First-principles data

| crystal | space group | functional | cell volume per atom [Å³/atom] |
|---|---|---|---|
| Zr3Se2 | Fmmm | r2SCAN | 22.4 |
| CdHg2S6Zn3 | P1, No. 1 | r2SCAN | 22.4 |
| Ga2LaNi2Sc | P-3m1, No. 164 | r2SCAN | 18.4 |
| PdAuSb4 | P4/mmm | SevenNet-l3i5 (machine-learned potential) | 25.4 |
| HfIn2Pd4Zr | P-6m2, No. 187 | r2SCAN | 18.5 |
| MoS6W2 | Cm, No. 8 | PET-OMat-S+D3(BJ) (machine-learned potential) | 17.6 |
| BeCMg | F-43m, No. 216 | WC | 9.9 |
| SrCaCdP2 | Cmc21 | r2SCAN | 25.1 |
| AlInN2 | Pna21, No. 33 | PET-OMat-S (machine-learned potential) | 13.1 |
| SrCa3Pd4Ag4 | Pmm2 | HSE12 | 21.1 |
| Cd3Mg2Se3Te2 | R3m, No. 160 | r²SCAN+rVV10 | 30.0 |
| Ir2Te3 | Pbcn | PBEsol | 22.3 |
| Bi2CdSr2 | Cmc21, No. 36 | r2SCAN | 35.7 |
| Zr3Ti3GaBi2 | P-62m | MACE-MPA-0 (machine-learned potential) | 20.8 |
| CdPb4S2Se3 | Cm, No. 8 | PBEsol | 26.0 |
| S5Sc5Si | C2/m, No. 12 | PBEsol | 19.0 |
| HfMgN2 | P3m1, No. 156 | PBEsol | 12.4 |
| BaF6MgPb | Cmcm, No. 63 | HSE06 | 14.5 |
| Cu4HgP2 | C2/m, No. 12 | PBEsol | 17.0 |
| Co2CuTi3 | P-3m1, No. 164 | PBEsol | 13.1 |
| C2Fe4GeSc2Si | Amm2, No. 38 | HSE06 | 12.0 |
| Ag4Sn | I4/m | r2SCAN | 18.5 |
| SSe4Sn5 | I4/mmm, No. 139 | CHGNet 0.3.0 (machine-learned potential) | 27.3 |
| Ag3Au5Ti6 | Amm2, No. 38 | MACE-MPA-0 (machine-learned potential) | 17.2 |